Simulation summary

hexagonal BaPd₃Ga₂ (P6/mmm) was studied in LDA, where its energy of formation equals -0.8 eV per atom. orthorhombic Mo₂PtRh (Cmmm) was studied in LDA, where its energy of formation equals -0.3 eV per atom. orthorhombic Ba₂Mn₂FeCoP₄ (C222) (P = 9 GPa) was studied in PBEsol (remark: without LO-TO splitting), where its top optical phonon equals 468 cm⁻¹. Within rVV10, trigonal ordered GaTe₀.₇₅Se₀.₂₅ (P3m1) (remark: without LO-TO splitting) is found to have a top optical phonon of 270 cm⁻¹. Within HISS+SOC, rhombohedral ordered BaS₀.₅Se₀.₅ (R-3m) (lattice parameters set to Pb₂SSe values) is found to have a calculated smallest direct gap of 2.474 eV. LaYIrPd (F-43m) was studied in PET-OMat-S (machine-learned potential) (remark: without LO-TO splitting), where its top optical phonon equals 148 cm⁻¹. Within SevenNet-l3i5 (machine-learned potential), CaAl2Te4 (P4/nbm) (-1% biaxial strain in the (001) plane) is found to have an energy relative to the unstrained cell of 1.005 meV/atom and a mean in-plane stress, positive in tension of -0.508 GPa. Within CAM-B3LYP, monoclinic Sn₃Ge₃S₃Te₂Se (Cm) (remark: doubtful: it includes the strain energy of another functional's geometry) is found to have an energy of mixing from SnGeSTe and SnGeSSe in the R3m structure of 0.252 meV/atom. Within rVV10, hexagonal SrMgAl₄ (P6/mmm) is found to have an energy of formation of -0.1 eV per atom. Within HSE06, tetragonal Cu₂HgPbS₄ (I-42m) (P = 3 GPa) (remark: without LO-TO splitting) is found to have a top optical phonon of 336 cm⁻¹. ScAu2Ga (Fm-3m) was studied in PBEsol+SOC, where its density of states within about 0.2 eV of the Fermi level equals 0.424 states/eV per atom and its mean Fermi velocity equals 7.174 10⁵ m/s. Within OFR2, kesterite CZGS (I-4) is found to have a volume of 18 Å³ per atom. Within HSE06, In2AsN (P4/mmm) (at 8 GPa) is found to have a calculated band gap of 0.0 eV. trigonal SrMgZn₂Ge₂ (P-3m1) ((0001) biaxial strain, ε_∥ = -2.4%, ε_⊥ = 0) was studied in PBEsol, where its lowest optical phonon at the zone centre (negative if imaginary) equals 46.39 cm⁻¹. Within TM, hexagonal tantalum monocarbide (P-62m) is found to have a density of states within about 0.4 eV of the Fermi level of 0.524 states/eV per atom. LaBiO2Se (P21/m) was studied in MACE-MPA-0 (machine-learned potential) (remark: without LO-TO splitting), where its top optical phonon equals 392 cm⁻¹.